| crystal | symmetry | functional | result |
|---|---|---|---|
| La$_4$SnGeO | Cmcm | DFT (r2SCAN) | oxygen 2p density of states at the Fermi energy per eV per oxygen atom 0.068 |
| SrAg$_2$ZnIn | Imm2 | DFT (r2SCAN) | strontium 4d density of states at the Fermi energy per eV per strontium atom 0.49; silver 4d density of states at the Fermi energy per eV per silver atom 0.045; zinc 3d density of states at the Fermi energy per eV per zinc atom 0.008; indium 5s density of states at the Fermi energy per eV per indium atom 0.060; indium 5p density of states at the Fermi energy per eV per indium atom 0.80 |